{"formula": "magnesium zinc germanide MgZnGe", "sg": "Pnma, No. 62", "case": "(210) surface", "xc": "DFT (r2SCAN)", "remark": "on (210), C next to Mg, H to Ge and Mg", "barrier to splitting gaseous CH4 in r2SCAN [eV]": 1.57, "barrier to splitting adsorbed CH4 in r2SCAN [eV]": 1.64, "transition-state energy for splitting CH4 in r2SCAN [eV]": 1.57}
{"formula": "C54 titanium disilicide", "sg": "Fddd, No. 70", "case": "(001) surface", "xc": "DFT (r2SCAN)", "remark": "on (001), next to Ti", "barrier to splitting gaseous CH4 in r2SCAN [eV]": 0.773, "barrier to splitting adsorbed CH4 in r2SCAN [eV]": 0.99, "transition-state energy for splitting CH4 in r2SCAN [eV]": 0.77}
{"formula": "La-Ir-Cd compound La3IrCd3", "sg": "R-3, No. 148", "case": "(11-20) surface", "xc": "DFT (r2SCAN)", "remark": "on (11−20), C next to La, H to Cd and La", "barrier to splitting gaseous CH4 in r2SCAN [eV]": 0.89, "barrier to splitting adsorbed CH4 in r2SCAN [eV]": 1.04, "transition-state energy for splitting CH4 in r2SCAN [eV]": 0.89, "energy of CH4's fragments side by side in r2SCAN [eV]": 0.05}
{"formula": "Ta", "sg": "Im-3m", "case": "(110) surface", "xc": "DFT (r2SCAN)", "remark": "on (110)", "barrier to splitting gaseous CH4 in r2SCAN [eV]": 0.639, "energy of CH4's fragments side by side in r2SCAN [eV]": -1.43, "transition-state energy for splitting CH4 in r2SCAN [eV]": 0.64}
{"formula": "Y-Au compound Y2Au", "sg": "Pnma, No. 62", "case": "(010) surface", "xc": "DFT (r2SCAN)", "remark": "on (010), next to Y", "barrier to splitting gaseous CH4 in r2SCAN [eV]": 0.475, "barrier to splitting adsorbed CH4 in r2SCAN [eV]": 0.64, "transition-state energy for splitting CH4 in r2SCAN [eV]": 0.48, "energy of CH4's fragments side by side in r2SCAN [eV]": -0.98}
{"formula": "MnP-type platinum monogermanide", "sg": "Pnma, No. 62", "case": "(011) surface", "xc": "DFT (r2SCAN)", "remark": "on (011), C next to Ge, H to Ge and Pt", "barrier to splitting gaseous CH4 in r2SCAN [eV]": 1.832, "transition-state energy for splitting CH4 in r2SCAN [eV]": 1.83}
{"formula": "barium iridium silicide BaIr2Si2", "sg": "P21/c, No. 14", "case": "(011) surface", "xc": "DFT (r2SCAN)", "remark": "on (011), next to Ir", "barrier to splitting gaseous CH4 in r2SCAN [eV]": 0.568, "barrier to splitting adsorbed CH4 in r2SCAN [eV]": 0.70, "transition-state energy for splitting CH4 in r2SCAN [eV]": 0.57}
{"formula": "Mg-Zn compound Mg3Zn11", "sg": "P-6m2, No. 187", "case": "(10-10) surface", "xc": "DFT (r2SCAN)", "remark": "on the MgZn side of (10−10), C next to Mg, H to Mg and Zn", "barrier to splitting gaseous CH4 in r2SCAN [eV]": 1.769, "barrier to splitting adsorbed CH4 in r2SCAN [eV]": 1.86, "transition-state energy for splitting CH4 in r2SCAN [eV]": 1.77, "energy of CH4's fragments side by side in r2SCAN [eV]": 0.86}